DFT results

r²SCAN+rVV10 predicts that BaMg2V2O8 [R-3, No. 148] has a density of 4.23 g/cm^3 and a cohesion energy of 5.96 eV atom⁻¹.
r2SCAN predicts that Ti3Ni3BeP2 [P-62m, No. 189] has a density of 6.01 g/cm^3, a cohesion energy of 5.23 eV atom⁻¹ and a DOS(E_F) of 0.325 per eV per atom.